Simulation summary

pyrite-type SiN$_2$
functional: SOGGA
theoretical widest gap in the density of states around E$_F$: 5.060 eV
theoretical E$_{gap}$ (HOMO-LUMO): 5.060 eV

Cd4Zn6TeS3Se6 (Pm)
functional: DFT (PBEsol)
hole effective mass (harmonic mean over directions): 0.237 m_e
mixing energy relative to Cd$_2$Zn$_3$S$_2$Se$_3$ and Cd$_2$Zn$_3$Te$_2$Se$_3$ in the R3m structure: -7.165 meV per atom

intermetallic HfTiCu (I4mm), (1 1 0) slab, film thickness 4.3 Å
functional: PET-OMat-S (machine-learned potential)
E$_{surf}$: 1.70 J m-2

bismuth gallium selenide BiGaSe$_3$ (P2$_1$/m), (0 1 0) slab, film thickness 3.9 Å
functional: hybrid DFT (HSE06)
E$_{vac}$ − E$_{CBM}$: 3.47 eV

intermetallic HfAuCuIn, (110) thin film, thickness ≈ 9 Å, Zn substituted for the outermost Cu
functional: hybrid DFT (HSE06)
density of states N(E) averaged over approximately E$_F$ ± 0.2 eV: 0.217 states/eV per atom

Ta$_2$TiSi$_2$C$_5$ (P3m1), boron on the carbon site (B$_{C}$) (next to 4 Si), sublattice concentration 1/15
functional: DFT (r2SCAN)
energy of substitution: 0.76 eV

intermetallic FeIrCo$_4$ (Pmmm), (1 1 0) slab, film thickness 8.2 Å
functional: OFR2
remark: not the ground state; doubtful: it includes the strain energy of another functional's geometry
E$_{surf}$: 2.25 J m-2

SrZn4Si3 (P4/mmm)
functional: r²SCAN+SOC
density of states N(E) averaged over approximately E$_F$ ± 0.4 eV: 0.201 states/eV per atom

CaRuB (P4/nmm), (101) surface, 10.6 Å film
functional: DFT-LDA
theoretical band gap: 0.00 eV

Ca3ZnAl3Ge2 (P31m), As substituting for Ge, 1 in 6
functional: DFT (PBEsol)
energy of substitution: -0.60 eV

thortveitite (scandium pyrosilicate) (C2/m), titanium on the silicon site (Ti$_{Si}$), sublattice concentration 1/8
functional: DFT (r2SCAN)
energy of substitution: -0.38 eV

2H-tungsten(IV) telluride (P6$_3$/mmc), germanium on the tellurium site (Ge$_{Te}$), sublattice concentration 1/16
functional: PET-OMat-S (machine-learned potential)
remark: doubtful: it includes the strain energy of another functional's geometry
energy of substitution: 1.86 eV

Rb$_2$TeO$_2$F$_4$, (110) thin film, approximately 10 Å in thickness, {10-10}-oriented in the parent hexagonal frame, cesium in place of the outermost rubidium
functional: hybrid DFT (HSE06)
theoretical band gap: 5.05 eV

platinum nickel silicide PtNi$_3$Si$_4$ (P2$_1$/m), (0 1 0) slab, film thickness 3.4 Å
functional: DFT (PBEsol)
theoretical band gap: 0.00 eV

intermetallic Nb$_3$WMo$_2$, (010) thin film, t$_{film}$ ≈ 8 Å, surface ∥ parent {100}_tet, Cu replacing the outermost Mo
functional: DFT (PBEsol)
mean NN distance: 2.636 Å
height difference Δz between the highest and lowest atoms: 6.159 Å
nearest-neighbour distance from a substitution site to the rest of the slab: 2.584 Å

Al$_6$PAs$_5$ (C222), tin on the arsenic site (Sn$_{As}$) (site 1 of 3), sublattice concentration 1/10
functional: hybrid DFT (HSE06)
theoretical E$_{gap}$ (HOMO-LUMO): 0.000 eV
maximum atom-resolved spin moment: 0.283 μ_B